DFT results

compound  symmetry  case  functional  remark  isotropic ¹⁷⁷Hf hyperfine coupling a [MHz]  axial ¹⁷⁷Hf hyperfine coupling b (A∥ = a + 2b) [MHz]
ferroelectric orthorhombic hafnium oxide  -  complex formed by a substitutional fluorine impurity at the oxygen site and a vacant oxygen site, charge 0, spin 1/2, on the O site with 3 Hf at a mean 2.10 Å and the O site with 4 Hf at a mean 2.18 Å, about C1 symmetry, nucleus: Hf with 6 O at 2.06 to 2.22 Å, 3.25 Å from the atom with the most spin  DD-PBE0 on HSE06 geometries  hardly checked against measurements for such a metal; the electron may be partly the host's own; the orbital term is left out, and may be large; the isotropic part lacks core polarization  -3.56  5.71
HfZrO4  Pc  F on O's site next to Y on Zr's site, polar orthorhombic phase, Hf and Zr in alternate (001) planes, charge -1, spin 1/2, on the O site with 1 Hf and 2 Zr at a mean 2.11 Å, about C1 symmetry, nucleus: Hf with 7 O at 2.05 to 2.25 Å, 3.24 Å from the atom with the most spin  PBEsol on HSE06 geometries  hardly checked against measurements for such a metal; this charge is never the stable one; the isotropic part lacks core polarization  -4.10  2.88